Cr-Al compound Cr8Al (I4/mmm), uniaxially strained by +0.5% along [001] by r²SCAN -> lattice constant a 8.556 Å, c 2.843 Å, crystallographic density D_x 7.067 g cm⁻³, ⟨d_NN⟩ 2.408 Å, shortest bond length from Cr to its first coordination sphere 2.319 Å, longest center-to-vertex distance in the Cr coordination polyhedron 2.983 Å
manganese iridium nitride (Mn2IrN) (P-6m2) by HSE -> calculated band gap 0.00 eV
SrCaAg2O4 (C2/m) by HSE -> ΔE relative to the P-1 configuration 16.11 meV per atom
CO2 (Pbcn), P = 1 GPa by rVV10 (remark: doubtful) -> hole conductivity effective mass (directional harmonic mean) 2.629 mₑ
Fe-Pt-Pd-Mn compound FePtPdMn (I-4m2) by GGA-PBEsol (remark: not the ground state) -> M_orb for the most magnetic atomic species 0.026 μ_B
Ba3CaHf2O8 (P-3m1) by evGW0@r2SCAN -> calculated band gap 5.61 eV
tantalum niobium vanadium nitride (TaNb2VN4) (Pmm2), P = 3 GPa by PET-MAD-S 1.6 (machine-learned potential) -> frequency of the lowest Γ-point optical mode (negative values denote imaginary frequencies) 176.5 cm⁻¹
MoPt2 (Immm), -2% biaxial strain in the (010) plane by GGA-PBEsol -> DOS near E_F (about ±0.2 eV) 0.591 states/eV per atom, average Fermi velocity 5.614 10⁵ m/s, strain energy 18.37 meV per atom, mean in-plane stress σ_∥ (positive = tensile) -10.37 GPa
Y-Co-Pt compound Y2CoPt (P4/mmm), same cell size and shape as Y2CoNi by r²SCAN -> DOS near E_F (about ±0.2 eV) 0.403 states/eV per atom, average Fermi velocity 6.522 10⁵ m/s, spin polarization near E_F 34.61 %, polycrystalline shear modulus in the Voigt-Reuss-Hill approximation 56.63 GPa, Young's modulus E in the Hill approximation 146.8 GPa, C11 207.2 GPa
Pb4S3Se2Sn (I4/mmm) by r²SCAN -> median photon energy hν for optical transitions 2.880 eV
yttrium selenide (Y3Se4) (R-3m) by r2SCAN+rVV10 -> compression modulus 38 GPa
ordered Ti0.25Zr0.75S0.25Se1.75 (P3m1) by HISS -> calculated band gap 1.04 eV